Simulation summary

crystal & symmetry & system & theory & remark & E$_{surf}$ [J m⁻²] \\
\hline
GdNi$_7$O$_{12}$ & Im$\bar{3}$, #204 & (211) facet & DFT-r2SCAN & - & 1.52 \\
ordered Mg$_{0.5}$Cd$_{0.5}$Br$_2$ & R$\bar{3}$m, #166 & (0001) facet & DFT-r2SCAN & - & 0.02 \\
B$_6$Ni$_{21}$U$_2$ & Fm$\bar{3}$m, #225 & (311) facet, no spin & RPBE & perhaps lowered by a distortion & 1.97 \\
Ni$_9$SnSr$_2$ & Cmmm, #65 & (001) facet & DFT-r2SCAN & - & 1.46 \\